First-principles data

## CdGaSn2 (P4/mmm)
PET-MAD-S 1.6 (machine-learned potential) results
single-crystal elastic constant C11: 69.19 GPa
single-crystal elastic constant C12: 45.40 GPa
single-crystal elastic constant C13: 44.85 GPa
single-crystal elastic constant C33: 48.79 GPa
single-crystal elastic constant C44: 5.88 GPa

## Pd3CuGa2 (P4/mmm)
PBEsol results
remark: doubtful: the cell is unstable against strain in DFT
single-crystal elastic constant C11: 173.4 GPa
single-crystal elastic constant C12: 191.3 GPa
single-crystal elastic constant C13: 140.3 GPa
single-crystal elastic constant C33: 255.0 GPa
single-crystal elastic constant C44: 53.28 GPa

## Mg2AsH (R-3m)
PBEsol results
remark: doubtful: the cell is unstable against strain in DFT
single-crystal elastic constant C11: 82.82 GPa
single-crystal elastic constant C12: 62.55 GPa
single-crystal elastic constant C13: 53.92 GPa
single-crystal elastic constant C33: 65.64 GPa
single-crystal elastic constant C44: 61.95 GPa

## SrZnCu2As2 (P-3m1)
HSE06 results
remark: doubtful: the cell is unstable against strain in DFT
single-crystal elastic constant C11: 148.5 GPa
single-crystal elastic constant C12: 64.18 GPa
single-crystal elastic constant C13: 31.75 GPa
single-crystal elastic constant C33: 119.6 GPa
single-crystal elastic constant C44: -64.81 GPa

## RbCsO (F-43m)
SevenNet-0 (machine-learned potential) results
single-crystal elastic constant C11: 53.38 GPa
single-crystal elastic constant C12: 2.30 GPa
single-crystal elastic constant C44: -8.31 GPa

## K6AgAuO2 (P-6m2)
PBEsol results
single-crystal elastic constant C11: 15.63 GPa
single-crystal elastic constant C12: 5.37 GPa
single-crystal elastic constant C13: 1.51 GPa
single-crystal elastic constant C33: 34.46 GPa
single-crystal elastic constant C44: -1.43 GPa

## ZrIrAgAl (F-43m)
SevenNet-l3i5 (machine-learned potential) results
single-crystal elastic constant C11: 130.5 GPa
single-crystal elastic constant C12: 162.5 GPa
single-crystal elastic constant C44: -23.35 GPa

## GaSc3N3As (P3m1)
PBEsol results
remark: doubtful: the cell is unstable against strain in DFT
single-crystal elastic constant C11: 154.4 GPa
single-crystal elastic constant C12: 91.19 GPa
single-crystal elastic constant C13: 95.59 GPa
single-crystal elastic constant C33: 160.3 GPa
single-crystal elastic constant C44: -68.59 GPa